When SnSeS in Imma is calculated with PET-OMAD-S (machine-learned potential), the energy of mixing from SnS2 and SnSe2 in the Fd-3m structure is 4.909 meV/atom.